formula  space group  case  functional  remark  result
Zn₂VSe₂S₂  C2, monoclinic  (1,1) superlattice  optPBE-vdW  -  density of states within about 0.4 eV of the Fermi level 0.311 states/eV per atom; spin polarisation near the Fermi level 94.51 %; largest spin moment on one atom 1.045 μB
L12 TiAl3  Pm-3m  -  OFR2  -  density of states within about 0.4 eV of the Fermi level 0.552 states/eV per atom
ordered YAgSi₀.₅Ge₀.₅  P-3m1, trigonal  (2,2) superlattice  r²SCAN-L  doubtful: the k-mesh, or the interpolation on it, may be too coarse  density of states within about 0.4 eV of the Fermi level 0.330 states/eV per atom
Zr3Ti3Sn2  P-3m1  2 + 2 superlattice  LDA  -  density of states within about 0.4 eV of the Fermi level 1.172 states/eV per atom